Calculated properties

Crystal, Symmetry, Case, Method, Remark, Result
ordered W0.5Mo0.5Te2, "Cmm2, no. 35", "ultrathin sheet, 1L", hybrid DFT (HSE06), -, IP 5.1 eV
V2FeCoPtNi3, "Imm2, no. 44", -, vdW-DF2, -, total magnetic moment per atom 0.7 μB/atom
HfZrGe2O8, "Imm2, no. 44", -, hybrid DFT (HSE06), -, theoretical band gap 3.9 eV
Cd4HgS3Se2, "Imm2, no. 44", -, PET-MAD-S 1.6 (machine-learned potential), without LO-TO splitting, highest phonon wavenumber at q = 0 (without LO–TO splitting) 276 cm^-1
scandium silicide (Sc3Si), "Pnma, no. 62", "(010) face, 12.6 Å slab", DFT (r2SCAN), -, vacuum work function 3.1 eV
Y-Ru-In compound Y3Ru2In, "P4/mmm, no. 123", -, DFT (r2SCAN), -, cell parameter a 3.468 Å; c 10.93 Å; ρ 7.374 g/cc; average nearest-neighbor distance 2.989 Å; shortest nearest-neighbor distance 2.917 Å
Y-Pd-Ga compound Y2PdGa7, "P4mm, no. 99", "neutral native gallium interstitial, 30-atom host supercell", hybrid DFT (HSE06), -, DOS within ~0.4 eV of EF 0.283 states/eV per atom
Lu5ScRu4Al2, I4/mmm, -, DFT (r2SCAN), -, DOS within ~0.4 eV of EF 0.492 states/eV per atom; Sc3Ru2Al–Lu3Ru2Al mixing energy (P4/mmm endmembers as reference) 13.50 meV/atom
Na2HOBr, "P2_1/m, no. 11", "(010) face, 7.4 Å slab", DFT-PBEsol, -, IP 5.7 eV
Sr-La-Cu compound SrLa2Cu6, "P6/mmm, no. 191", "(10-10) face, 19.1 Å slab", AM05, -, DOS within ~0.2 eV of EF 0.720 states/eV per atom
fergusonite LaNbO4, C2/c, "Hf substituting for Nb, 1 in 4", hybrid DFT (HSE06), doubtful: the cell isn't fully relaxed, substitutional energy 1.4 eV
Zr5Se7O, "R3m, no. 160", -, MACE-MPA-0 (machine-learned potential), -, atomic volume 24 A^3/atom